First-principles data

Rh$_{2}$CuAl (Fm$\bar{3}$m) was studied in r2SCAN-L, where its average DOS within approximately ±0.2 eV of the Fermi level equals 0.975 states/eV per atom and its average electron speed at the Fermi level equals 3.553 10⁵ m/s.

Ge3Pb3C2 (Cm) was studied in HSE03+SOC, where its average DOS within approximately ±0.2 eV of the Fermi level equals 0.208 states/eV per atom.

Within HSE, VRhSb (F$\bar{4}$3m) (at 5 GPa) is found to have an average DOS within approximately ±0.2 eV of the Fermi level of 0.449 states/eV per atom, a near-E$_{F}$ spin polarization of 39.84 % and a maximum site-projected spin moment of 1.464 Bohr magnetons.

Within AM05, tungsten mononitride (Cm) is found to have an average DOS within approximately ±0.2 eV of the Fermi level of 0.132 states/eV per atom.

BaAg$_{2}$P$_{2}$ (I4/mmm) was studied in r²SCAN, where its average DOS within approximately ±0.2 eV of the Fermi level equals 0.204 states/eV per atom, its directionally averaged bare plasma frequency equals 2.044 eV, its ω$_{p}$ (basal plane) equals 2.131 eV, its ω$_{p}$ ∥ c equals 1.858 eV, its ρ × λ (directional average) equals 62.32 10⁻¹⁶ Ω m² and its in-plane ρλ product equals 56.64 10⁻¹⁶ Ω m².

HfCuSi2 (P4/nmm) (+2.4% biaxial strain in the (001) plane) was studied in HSE, where its average DOS within approximately ±0.2 eV of the Fermi level equals 0.331 states/eV per atom, its E$_{strained}$ − E$_{unstrained}$ equals 13.55 meV atom⁻¹ and its mean biaxial stress (tension positive) equals 5.735 GPa.

Within MS-B86bl, ZrNi$_{4}$Sn (F$\bar{4}$3m) is found to have an average DOS within approximately ±0.2 eV of the Fermi level of 0.841 states/eV per atom.

Within AM05, Ir$_{2}$In$_{2}$B (Immm) (at 4.5 GPa) is found to have an average DOS within approximately ±0.2 eV of the Fermi level of 0.318 states/eV per atom.

Within OFR2, YOsGe3 (I4mm) is found to have an average DOS within approximately ±0.2 eV of the Fermi level of 0.353 states/eV per atom.

Within HSE, GaAl$_{3}$N$_{3}$As (Cm) (at 4 GPa) is found to have an average DOS within approximately ±0.2 eV of the Fermi level of 0.034 states/eV per atom.

TaCu3 (Fm-3m) was studied in GGA-PBEsol, where its average DOS within approximately ±0.2 eV of the Fermi level equals 0.358 states/eV per atom, its average electron speed at the Fermi level equals 4.591 10⁵ m/s, its Hill-averaged shear modulus G$_{H}$ equals 51.94 GPa, its modulus of elasticity (Hill average) equals 143.1 GPa and its Poisson's ratio (Hill) equals 0.378.

Within HSE, Nb$_{4}$Mo (I4/m) is found to have an average DOS within approximately ±0.2 eV of the Fermi level of 1.013 states/eV per atom.